| Formula | Symmetry | Functional | Calculated band gap [eV] | measured |
|---|---|---|---|---|
| monoclinic C6H8N10 | P21/c | HSE06 | 3.86 | - |
| orthorhombic MgZn6Ga | Pmm2 | r2SCAN | 0.00 | - |
| hexagonal Sc2AgAl3 | P-6m2 | r2SCAN | 0.00 | - |
| monoclinic CaLa2Au8 | C2/m | r2SCAN | 0.00 | - |
| orthorhombic Ba3ThSe7 | Imm2 | HSE06 | 1.76 | - |
| orthorhombic CsYHgSe3 | Cmcm | HSE06 | 2.36 | optical gap = 2.54 eV (orthorhombic, single crystal, (001) face) |
| orthorhombic LiMnO4 | Cmcm | HSE06 | 2.64 | - |
| NiZr2Se4 | C2/m | HSE06 | 0.00 | - |
| tetragonal CsK2UF8 | I4/mmm | r2SCAN+U | 1.71 | - |
| rhombohedral NiIrF6 | R-3 | HSE06 | 2.12 | - |
| rhombohedral FeCo7 | R-3m | r2SCAN | 0.00 | - |
| AcMnCuH6 | P-6m2 | HSE06 | 0.00 | - |
| TiNbMn | I4mm | r2SCAN | 0.00 | - |
| trigonal GdCu2ScO4 | P-3m1 | HSE06 | 3.70 | - |
| tetragonal Al2GeTe | I-42d | HSE06 | 1.61 | - |
| monoclinic KNbOBr2Cl2 | C2 | HSE06 | 3.00 | - |